compound	space group	theory	calculated VBM–CBM gap [eV]
PbSi$_5$Sn$_2$	Cmm2	rSCAN	0.00